DFT results

formula, space group, system, functional, remark, result
WZrN₂, "Pmm2, no. 25", at the lattice parameters of VWN₂, LDA, -, average DOS within approximately ±0.2 eV of the Fermi level 0.083 states/eV per atom
MoWCr₂N₄, "Cm, no. 8", +2.4% biaxial (100) strain at constant perpendicular cell length, PBE, -, average DOS within approximately ±0.2 eV of the Fermi level 0.643 states/eV per atom; strain energy per atom 21.89 meV per atom; mean in-plane normal stress in the tension-positive convention 15.10 GPa
CdGe₂SiTe₅, "P3m1, no. 156", -, PBE, -, average DOS within approximately ±0.2 eV of the Fermi level 0.594 states/eV per atom
famatinite (Cu₃SbS₄), -, (001)-plane biaxial strain: -0.75%, PBEsol, doubtful, average DOS within approximately ±0.2 eV of the Fermi level 0.236 states/eV per atom
HfMn₂V, "Fm3̄m, no. 225", -, r²SCAN, doubtful, average DOS within approximately ±0.2 eV of the Fermi level 0.986 states/eV per atom; mean Fermi speed 3.894 10⁵ m/s; spin polarisation in the vicinity of the Fermi level -41.73 %; Hill shear modulus 33.45 GPa; VRH-averaged elastic modulus E 87.10 GPa; elastic stiffness constant C11 109.2 GPa
GeSn4C5, R3m, -, r2SCAN+rVV10, -, average DOS within approximately ±0.2 eV of the Fermi level 0.339 states/eV per atom
NaGe₂, "P3̄m1, no. 164", -, PBEsol, -, average DOS within approximately ±0.2 eV of the Fermi level 0.451 states/eV per atom; mean Fermi speed 5.110 10⁵ m/s; Hill shear modulus 17.05 GPa; VRH-averaged elastic modulus E 43.78 GPa; elastic stiffness constant C11 96.22 GPa; elastic stiffness constant C12 28.58 GPa
CrWN2, Pmm2, -, PBEsol, doubtful, average DOS within approximately ±0.2 eV of the Fermi level 0.612 states/eV per atom; mean Fermi speed 3.428 10⁵ m/s